First-principles data

At the DFT (r2SCAN) level, TlCuAlF6 (C2, No. 5) shows an electron mass (at 7° from the normal to the bc plane) of 11 m_e and an electron mass (at 7° from c) of 36 m_e.